Calculated properties

Nd2AlTiO5N in P21/m, (100) surface by r²SCAN+rVV10 → surface energy per unit area 1.7 J/m2